According to GGA-PBEsol, Hg1 S3 Te1 Zn3 (P3m1) has a computed band gap of 0.00 eV.
At the mBEEF level, Mo1 Nb1 Ta1 W1 (F-43m) shows a formation energy of -0.13 eV/atom.
At the BEEF-vdW level, Au3 Ba2 Ga1 (Pmm2) shows a density of states within about 0.2 eV of the Fermi level of 0.582 states/eV per atom.
According to HSE, Ni6 Sn1 V1 (P4/mmm) (remark: without LO-TO splitting) has a highest zone-center phonon frequency of 292 cm-1.
At the r²SCAN level, HfTaGe4 (C2/m) shows a density of states within about 0.2 eV of the Fermi level of 0.405 states/eV per atom.
At the LDA level, B1 C1 Na1 (P6_3/mmc) (remark: doubtful: it includes the strain energy of another functional's geometry) shows a formation energy of -0.10 eV/atom.
At the LDA level, ScCu2Al (Fm-3m) shows a formation energy of -0.45 eV/atom.
According to PET-OMat-S (machine-learned potential), stannite Ag2CdSnSe4 has a volume of 28.9 Å³/atom.